At the r²SCAN level, GdMgB5O10 [P21/c, #14] shows a magnetization M of 0.00 μB/atom. At the r2SCAN+U level, CoTa3(PO4)6 [P1, #1] shows a magnetization M of 0.12 μB/atom. At the r2SCAN+U+rVV10 level, MnFeCl5 [C2/c, #15] shows a magnetization M of 0.00 μB/atom. At the r²SCAN level, Pd4Pt5Cu [P4/mmm, #123] shows a magnetization M of 0.23 μB/atom. At the r2SCAN+rVV10 level, RbCuPaS3 [Cmcm] shows a magnetization M of 0.00 μB/atom. According to r2SCAN+rVV10, Rb3Pa2PuTe6 [C2/m] has a magnetization M of 0.75 μB/atom. According to r²SCAN, Ni5Pt6In [P2/m] has a magnetization M of 0.53 μB/atom. According to r²SCAN, EuAu5In [I-4m2, #119] has a magnetization M of 1.00 μB/atom.